First-principles data

crystal; symmetry; system; method; result
ordered CdS0.5Se0.5; No. 123; Pmm2 starting configuration; PET-OMat-S (machine-learned potential); formation energy per atom -0.48 eV per atom
hafnium zirconium selenide Hf2ZrSe6; -; nanosheet; r2SCAN meta-GGA; computed electronic band gap 0.76 eV